Simulation summary

r2SCAN+U predicts that Sr₆BiFe(BO₃)₆ (space group R-3) has a formation energy of -2.88 eV atom⁻¹. DFT (r2SCAN) gives a random alloy of Y4.5Sc1.5WO12 (space group R-3) a formation energy of -3.60 eV atom⁻¹. DFT (r2SCAN) predicts that a random alloy of ZnAlGaO4 (space group Fd-3m) has a formation energy of -2.45 eV atom⁻¹. DFT (r2SCAN) predicts that a random alloy of Ti0.25Sc0.75B2 (space group P6/mmm) has a formation energy of -0.94 eV atom⁻¹.